Calculated properties

Within r2SCAN+U, AlCrTaO6 (P42nm) is found to have a theoretical density of 6.56 g cm⁻³.
tetragonal Sr2CaIrO6 (I4/m, #87) was studied in DFT (r2SCAN), where its theoretical density equals 6.09 g cm⁻³.